CH3CH2I(ads) → C2H5(ads) + I(ads) on Ir(111) at a CH2CHCH2 precoverage of 2.9 nm⁻², surface cell area 1.03 nm² / rev-vdW-DF2 (remark: this method missed its lab check on clean surfaces' barriers; the program warned about an electronic state; the layer rearranges into a higher form than its reference, and a lower one may exist; any barrier to entering the layer is left out) / apparent activation energy relative to the gas-phase reactant: -0.28 eV
dissociation of adsorbed HCOOH into adsorbed COOH and H on O-precovered Ru(10-15) (8.9 O atoms per nm²), surface cell area 1.35 nm² / RPBE//rev-vdW-DF2 (remark: the layer rearranges into a higher form than its reference, and a lower one may exist; the search may have missed a lower arrangement of the layer; any barrier to entering the layer is left out) / apparent activation energy relative to the gas-phase reactant: 0.81 eV
TaCl5* → TaCl4* + Cl* on I-precovered, Al-terminated Al3Ta(110) (4.3 I/nm²), surface cell area 1.4 nm² / rev-vdW-DF2 (remark: this method missed its lab check on clean surfaces' barriers; any barrier to entering the layer is left out) / apparent activation energy relative to the gas-phase reactant: -0.19 eV
Cl transfer to the surface (MoCl4* → MoCl3* + Cl*) on the Si-terminated (112) slab of tetragonal MoSi2 with a preadsorbed I layer of 5.6 atoms nm⁻², surface cell area 1.24 nm² / r2SCAN+rVV10//rev-vdW-DF2 (remark: the same calculation in rev-vdW-DF2 missed its lab check on clean surfaces' barriers; the barrier may be too high, as the path starts above the reactants' lowest state; the saddle has no imaginary mode on a rigid slab; the surface itself rearranges; the layer rearranges into a higher form than its reference, and a lower one may exist; the search may have missed a lower arrangement of the layer) / apparent activation energy relative to the gas-phase reactant: 0.14 eV / ΔE_TS relative to the clean surface (gas-phase reference for both): 2.83 eV
splitting of surface-bound Si2H6 into surface-bound SiH3SiH2 and H on the Ni/Si-terminated (111) face of NiSi already carrying 2.6 PF3 adsorbates per square nanometer, surface cell area 1.16 nm² / r2SCAN+rVV10//rev-vdW-DF2 (remark: the same calculation in rev-vdW-DF2 missed its lab check on clean surfaces' barriers; the layer rearranges into a higher form than its reference, and a lower one may exist; any barrier to entering the layer is left out) / apparent activation energy relative to the gas-phase reactant: -0.22 eV
MoO2Br2(ads) → MoO2Br(ads) + Br(ads) on Mo(321) at a CO precoverage of 7.2 nm⁻², surface cell area 1.11 nm² / optB88-vdW//rev-vdW-DF2 (remark: the same calculation in rev-vdW-DF2 missed its lab check on clean surfaces' barriers; the saddle has no imaginary mode on a rigid slab; the layer rearranges into a higher form than its reference, and a lower one may exist) / apparent activation energy relative to the gas-phase reactant: -4.09 eV
Rh(hfac)(CO)2* → Rh(CF3C(O)CC(CF3)O)(CO)2* + H* on Rh(111) with 15.9 Zn atoms nm⁻² preadsorbed, 1.57 nm² cell, hfac: hexafluoroacetylacetonate / RPBE//rev-vdW-DF2 (remark: the barrier may be too high, as the path starts above the reactants' lowest state) / apparent activation energy relative to the gas-phase reactant: 4.09 eV / ΔE_TS relative to the clean surface (gas-phase reference for both): 3.21 eV
reaction HF* → F* + H* on Si-terminated Mo3Si(110) precovered with 8.9 F per nm², surface cell area 1.35 nm² / optB88-vdW//rev-vdW-DF2 (remark: the same calculation in rev-vdW-DF2 missed its lab check on clean surfaces' barriers; the surface itself rearranges; any barrier to entering the layer is left out) / apparent activation energy relative to the gas-phase reactant: 0.03 eV
cleavage of SiH2I2* into SiHI2* and H* on the (100) face of Co/Si-terminated CoSi predosed with 0.6 iPr-dad per square nanometre, 1.56 nm² cell, iPr-dad: 1,4-diisopropyl-1,4-diazabutadiene / rev-vdW-DF2 (remark: this method missed its lab check on clean surfaces' barriers) / apparent activation energy relative to the gas-phase reactant: -2.37 eV
elementary step SiH4* → SiH3* + H* on RuSi(110) (CsCl structure, Ru/Si termination) precovered with 13.4 O nm⁻², surface cell area 0.97 nm² / rev-vdW-DF2 (remark: this method missed its lab check on clean surfaces' barriers; the layer has a lower arrangement that the search missed; the surface itself rearranges; counts from the reactant's rearranged layer; the top may be too high, as its layer is in a higher form than the reactant's; may include a further rebuilding of the surface; DFT didn't follow the whole path; an earlier saddle may be higher) / apparent activation energy relative to the gas-phase reactant: 0.31 eV
Si2Cl6* → SiCl2SiCl3* + Cl* on Si-terminated C54-TiSi2(111) with 8.8 Br/nm² preadsorbed, surface cell area 1.36 nm² / rev-vdW-DF2 (remark: this method missed its lab check on clean surfaces' barriers; the layer has a lower arrangement that the search missed; the barrier may be too high, as the path starts above the reactants' lowest state; the surface itself rearranges; counts from the reactant's rearranged layer; the top may be too high, as its layer is in a higher form than the reactant's; the search may have missed a lower arrangement of the layer; may include a further rebuilding of the surface; the layer is metastable; the barrier may be too low, as DFT didn't follow the whole path) / apparent activation energy relative to the gas-phase reactant: 2.63 eV
the reaction AlH(CH3)2* → Al(CH3)2* + H* on Al/Ni-terminated NiAl(110) precovered with 7.5 CH3 per nm², 0.94 nm² cell / optB88-vdW//rev-vdW-DF2 (remark: the same calculation in rev-vdW-DF2 missed its lab check on clean surfaces' barriers; the layer has a lower arrangement that the search missed; counts from the reactant's rearranged layer; the top may be too high, as its layer is in a higher form than the reactant's) / apparent activation energy relative to the gas-phase reactant: -0.71 eV / ΔE_TS relative to the clean surface (gas-phase reference for both): 0.93 eV